Simulation summary

DFT-PBEsol predicts that ScAuHg in P4/mmm (on the lattice of ScAuAg) has a compression modulus of 153 GPa.
PET-OMat-S+D3(BJ) (machine-learned potential) gives Hg7S2Se2Te3 in R3m a compression modulus of 44 GPa.
DFT-r2SCAN predicts that AgAu<sub>3</sub>Pb in C2/c (remark: doubtful: it relaxed to a cell whose proportions differ from the given one's by over 8%) has a compression modulus of 91 GPa.
MEAM (force field) predicts that Co3Ni2 in P4/mmm has a compression modulus of 204 GPa.
MACE-MPA-0 (machine-learned potential) predicts that Sr<sub>2</sub>TaNbN<sub>2</sub>O<sub>4</sub> in P4cc has a compression modulus of 143 GPa.
DFT-r2SCAN predicts that Ni<sub>2</sub>CuSn in P4/mmm (keeping the Pd<sub>2</sub>CuSn lattice) has a compression modulus of 62 GPa.
PET-MAD-S 1.6 (machine-learned potential) gives La<sub>6</sub>PAs<sub>5</sub> in C2/m a compression modulus of 61 GPa.
MACE-MPA-0 (machine-learned potential) gives ScS<sub>4</sub> in P4/mcc a compression modulus of 41 GPa.
DFT (LDA) predicts that cubic CsHgCl<sub>3</sub> has a compression modulus of 42 GPa.
MACE-MPA-0 (machine-learned potential) gives TiPt<sub>2</sub>Al in P4/mmm a compression modulus of 201 GPa.
SevenNet-l3i5 (machine-learned potential) predicts that TiW<sub>2</sub>Mn in P4/nmm has a compression modulus of 216 GPa.
Stillinger-Weber (force field) predicts that Cd7ZnS7Se in R3m has a compression modulus of 63 GPa.
DFT-r2SCAN predicts that Rb3NbO8 in I-42m has a compression modulus of 34 GPa.
PET-MAD-S 1.6 (machine-learned potential) gives Ag5Sn in Amm2 a compression modulus of 77 GPa.
SevenNet-0 (machine-learned potential) predicts that Cu<sub>2</sub>Cr<sub>2</sub>O<sub>7</sub> in C2/m (remark: doubtful: it relaxed to a cell whose proportions differ from the given one's by over 8%) has a compression modulus of 30 GPa.
Stillinger-Weber (force field) predicts that Hg5CdS3Se3 in P3m1 has a compression modulus of 59 GPa.
DFT-PBEsol predicts that MnFe<sub>2</sub> in Cmcm has a compression modulus of 323 GPa.
MACE-MPA-0 (machine-learned potential) predicts that Ti<sub>3</sub>MoRu<sub>2</sub> in P-3m1 has a compression modulus of 205 GPa.
SevenNet-0 (machine-learned potential) predicts that TiBiO<sub>3</sub> in Pm-3m has a compression modulus of 188 GPa.
PET-OMAD-S (machine-learned potential) predicts that Y<sub>3</sub>Ga<sub>2</sub>PbGe in Cm has a compression modulus of 67 GPa.
MACE-MPA-0 (machine-learned potential) predicts that Ag5Zn3 in Cmmm has a compression modulus of 78 GPa.
SevenNet-l3i5 (machine-learned potential) gives Fe<sub>3</sub>Co<sub>3</sub>Ni in I4mm (remark: doubtful: it relaxed to a cell whose proportions differ from the given one's by over 8%) a compression modulus of 321 GPa.
DFT-HSE06 gives SnPd<sub>2</sub>Cu in P4/mmm a compression modulus of 147 GPa.
DFT-PBEsol gives MoNi4 in R-3m (on the lattice of MoPd4) a compression modulus of 31 GPa.
SevenNet-0 (machine-learned potential) gives Au<sub>9</sub>AgIn<sub>2</sub> in I4/mmm (I4/mmm-type order, 67% pairs of dissimilar atoms) a compression modulus of 115 GPa.
PET-OMat-S (machine-learned potential) gives La9Mn2Sn3 in P-3m1 a compression modulus of 39 GPa.
PET-OMat-S (machine-learned potential) gives PdNi<sub>2</sub>Cd in P4/mmm a compression modulus of 142 GPa.
EAM (force field) gives CoNi3Pd4 in R3m a compression modulus of 165 GPa.
PET-OMat-S (machine-learned potential) predicts that BaNi<sub>2</sub>Ga in P6<sub>3</sub>/mmc has a compression modulus of 59 GPa.
PET-OMat-S (machine-learned potential) gives YFeIn in C2/m a compression modulus of 66 GPa.
DFT-PBEsol gives Ru<sub>2</sub>FeAl in Fm-3m (remark: not the ground state) a compression modulus of 239 GPa.
PET-OMAD-S (machine-learned potential) gives Sc<sub>4</sub>RhAg<sub>3</sub> in P4/mmm a compression modulus of 96 GPa.